DFT results

Q: What does HSE12s give for the InPS2Se2 (100) surface [C2] (slab thickness = 8.8 Å)?
A: The calculated energy band gap is 2.49 eV.

Task: estimate the MN15 result for a titanium substitutional on bismuth in BiLuO3 [Pnma] (25% Ti doping) (remark: doubtful).
Answer: calculated largest E_g near the Fermi energy 3.498 eV

Task: estimate the DFT (PBEsol) result for Mo substituting for Mn in Heusler MnFe2Al [Fm-3m] (1 in 8) (remark: not the ground state).
Answer: substitution energy -0.32 eV

Q: What does HSE06 hybrid DFT give for a tin substitutional on gallium (site 1 of 7) in ordered Ga0.875Al0.125P0.25Sb0.75 [R3m] (3.57% Sn doping)?
A: The calculated electronic gap between occupied and empty levels is 0.000 eV.

Task: estimate the LAK result for AlNb6Sn [Pm-3].
Answer: cell volume per atom 18.8 Å³ per atom

Task: estimate the r2SCAN meta-GGA result for ordered Zr0.5Ti0.5AsTe0.5Se0.5 [Imm2].
Answer: DOS within ~0.4 eV of E_F 0.208 states/eV per atom and energy relative to the composition-weighted average of ZrTiAs2Te2 and ZrTiAs2Se2 in their Imm2 forms 28.41 meV per atom

Q: What does r2SCAN meta-GGA give for Zn2Si33C35 [R3] (far pair)?
A: The E_int of the pair (< 0 for attraction) is -0.214 eV.

Task: estimate the CAM-B3LYP result for BaF6MnZn [P312].
Answer: calculated largest E_g near the Fermi energy 7.809 eV, calculated electronic gap between occupied and empty levels 7.809 eV and largest local spin magnetic moment μ_spin 4.626 μB

Task: estimate the DFT (PBEsol) result for a neutral fluorine interstitial defect in yttrium orthoscandate [R-3] (40-atom supercell).
Answer: total magnetic moment per cell 1 μB and largest local spin magnetic moment μ_spin 0.594 μB

Task: estimate the HSE06 hybrid DFT result for a neutral N vacancy (next to 5 Ti and 1 V) in Ti5VC3N3 [Pm] (24-atom cell, from the pure elements) (remark: doubtful: it includes the strain energy of another functional's geometry).
Answer: ΔE_f 2.22 eV

Task: estimate the HSE06 hybrid DFT result for F6KRh [R-3m].
Answer: largest local spin magnetic moment μ_spin 1.354 μB

Task: estimate the rVV10 result for a freestanding sheet of PdPtSTe3 [P3m1] (thickness of 2 layers) (remark: doubtful).
Answer: E_vac − E_F 4.68 eV